According to DFT-PBE, a neutral nitrogen vacancy (VN) (site 2 of 3) in monoclinic Hf5N5O2 [C2/m, monoclinic] (supercell of 36 atoms) has an average nearest-neighbor outward relaxation at the defect site of 0.093 angstrom and a maximum displacement of a host atom from its unrelaxed position of 0.123 angstrom.
According to DFT-PBE, a neutral germanium vacancy (VGe) in orthorhombic SiGeO4 [Cmmm, orthorhombic] (supercell of 24 atoms) has an average nearest-neighbor outward relaxation at the defect site of 0.076 angstrom and a maximum displacement of a host atom from its unrelaxed position of 0.126 angstrom.
According to DFT-PBEsol, a neutral cobalt-on-platinum antisite (CoPt) in trigonal CoPtNi [P3m1, trigonal] (supercell of 27 atoms) has an average nearest-neighbor outward relaxation at the defect site of -0.038 angstrom and a maximum displacement of a host atom from its unrelaxed position of 0.053 angstrom.
At the DFT-PBEsol level, a neutral carbon vacancy (VC) in trigonal TiNbC [P3m1, trigonal] (supercell of 27 atoms) shows an average nearest-neighbor outward relaxation at the defect site of 0.071 angstrom and a maximum displacement of a host atom from its unrelaxed position of 0.105 angstrom.
At the DFT-PBEsol level, a neutral indium vacancy (VIn) in orthorhombic InGaS2 [Pmn21, orthorhombic] (supercell of 32 atoms) shows an average nearest-neighbor outward relaxation at the defect site of 0.028 angstrom and a maximum displacement of a host atom from its unrelaxed position of 0.614 angstrom.
At the DFT-PBEsol level, a neutral silicon-on-palladium antisite (SiPd) in orthorhombic PdSi (supercell of 32 atoms) shows an average nearest-neighbor outward relaxation at the defect site of 0.014 angstrom and a maximum displacement of a host atom from its unrelaxed position of 0.131 angstrom.
At the DFT-PBEsol level, a neutral vacancy (VSe) in t-Se (supercell of 27 atoms) shows an average nearest-neighbor outward relaxation at the defect site of -0.149 angstrom and a maximum displacement of a host atom from its unrelaxed position of 0.212 angstrom.
According to DFT-r2SCAN, a neutral selenium-on-sulfur antisite (SeS) in cubic Zn4SeS3 [P-43m, cubic] (supercell of 32 atoms) has an average nearest-neighbor outward relaxation at the defect site of 0.087 angstrom and a maximum displacement of a host atom from its unrelaxed position of 0.087 angstrom.
At the DFT-PBE level, a neutral zinc vacancy (VZn) (site 2 of 2) in monoclinic MgZn2O3 [P21, monoclinic] (supercell of 24 atoms) shows an average nearest-neighbor outward relaxation at the defect site of 0.180 angstrom and a maximum displacement of a host atom from its unrelaxed position of 0.211 angstrom.
At the DFT-PBEsol level, a neutral silicon vacancy (VSi) (site 1 of 2) in triclinic Mg4SnGeSi2N8 [P1, triclinic] (supercell of 32 atoms) shows an average nearest-neighbor outward relaxation at the defect site of 0.277 angstrom and a maximum displacement of a host atom from its unrelaxed position of 0.428 angstrom.
According to DFT-PBE, a neutral niobium vacancy (Vac_Nb) (site 1 of 2) in orthorhombic Nb2VN3 [Pmn21, orthorhombic] (supercell of 24 atoms) has an average nearest-neighbor outward relaxation at the defect site of 0.079 angstrom and a maximum displacement of a host atom from its unrelaxed position of 0.134 angstrom.
At the DFT (LDA) level, a neutral germanium vacancy (VGe) (site 1 of 2) in monoclinic Ge2STe [Cm, monoclinic] (supercell of 36 atoms) shows an average nearest-neighbor outward relaxation at the defect site of 0.098 angstrom and a maximum displacement of a host atom from its unrelaxed position of 0.351 angstrom.
According to DFT-PBEsol, a neutral gold-on-lanthanum antisite (AuLa) (site 2 of 2) in orthorhombic LiLa4AuO8 [Cmmm, orthorhombic] (supercell of 28 atoms) has an average nearest-neighbor outward relaxation at the defect site of -0.056 angstrom and a maximum displacement of a host atom from its unrelaxed position of 0.386 angstrom.
At the PBE+D3(BJ) level, a neutral molybdenum vacancy (VMo) (site 3 of 3) in monoclinic WMo3S4Se4 [Pm, monoclinic] (supercell of 24 atoms) shows an average nearest-neighbor outward relaxation at the defect site of -0.035 angstrom and a maximum displacement of a host atom from its unrelaxed position of 0.510 angstrom.
At the DFT-PBE level, a neutral antimony-on-arsenic antisite (SbAs) in rhombohedral InAlAsSb [R3m, rhombohedral] (supercell of 28 atoms) shows an average nearest-neighbor outward relaxation at the defect site of 0.138 angstrom and a maximum displacement of a host atom from its unrelaxed position of 0.164 angstrom.
According to DFT-PBE, a neutral germanium-on-tin antisite (GeSn) in tetragonal Si2GeSn [P-4m2, tetragonal] (supercell of 32 atoms) has an average nearest-neighbor outward relaxation at the defect site of -0.131 angstrom and a maximum displacement of a host atom from its unrelaxed position of 0.131 angstrom.
According to DFT-PBEsol, a neutral germanium vacancy (VGe) (site 5 of 6) in trigonal Ge3Si [P3m1, trigonal] (supercell of 32 atoms) has an average nearest-neighbor outward relaxation at the defect site of -0.329 angstrom and a maximum displacement of a host atom from its unrelaxed position of 0.353 angstrom.
According to PBE+D3(BJ), a neutral molybdenum vacancy (VMo) (next to 2 S and 4 Se) in monoclinic MoSSe [Cm, monoclinic] (supercell of 24 atoms) has an average nearest-neighbor outward relaxation at the defect site of -0.008 angstrom and a maximum displacement of a host atom from its unrelaxed position of 0.518 angstrom.
According to DFT-r2SCAN, a neutral zinc-on-magnesium antisite (ZnMg) (site 1 of 2) in rhombohedral Mg2Zn5O7 [R3m, rhombohedral] (supercell of 42 atoms) has an average nearest-neighbor outward relaxation at the defect site of 0.013 angstrom and a maximum displacement of a host atom from its unrelaxed position of 0.028 angstrom.
According to DFT-PBEsol, a neutral Th vacancy in Th2CeO6 [Immm] (36-atom cell) has an average nearest-neighbor outward relaxation at the defect site of 0.155 angstrom and a maximum displacement of a host atom from its unrelaxed position of 0.163 angstrom.
At the DFT-r2SCAN level, a neutral silicon-on-germanium antisite (SiGe) (site 2 of 4) in monoclinic Pt2GeSi [Pm, monoclinic] (supercell of 32 atoms) shows an average nearest-neighbor outward relaxation at the defect site of -0.053 angstrom and a maximum displacement of a host atom from its unrelaxed position of 0.111 angstrom.
According to DFT-r2SCAN, a neutral niobium vacancy (VNb) in rhombohedral TiNbCN [R3m, rhombohedral] (supercell of 28 atoms) has an average nearest-neighbor outward relaxation at the defect site of 0.048 angstrom and a maximum displacement of a host atom from its unrelaxed position of 0.145 angstrom.
At the DFT-r2SCAN level, a neutral iodine vacancy (VI) in demicheleite-(I) (BiSI) [Pnma, orthorhombic] (supercell of 24 atoms) shows an average nearest-neighbor outward relaxation at the defect site of -0.095 angstrom and a maximum displacement of a host atom from its unrelaxed position of 0.177 angstrom.
According to DFT-PBEsol, a neutral selenium vacancy (VSe) (site 3 of 4) in trigonal Zn6SSe4Te [P3m1, trigonal] (supercell of 36 atoms) has an average nearest-neighbor outward relaxation at the defect site of -0.284 angstrom and a maximum displacement of a host atom from its unrelaxed position of 0.709 angstrom.